rev-vdW-DF2 run on reaction Ti(CH3CH(CH3)O)2(NH2)* + H* → Ti(CH3CH(CH3)O)(NH2)* + CH3CH(CH3)OH* on N/Ti-terminated TiN(100) (remark: the saddle is only one stage's, and another may be higher; DFT didn't follow the whole path) finished: Ti-O bond length in the transition state (breaking bond) = 3.25 Å, transition-state O–H distance for the bond being formed = 0.98 Å, magnitude of the imaginary vibrational wavenumber at the saddle point, slab kept rigid = 49 cm⁻¹, net Bader charge on the adsorbate in the activated complex = -0.12 e, ZPE difference between transition state and initial state = 0.13 eV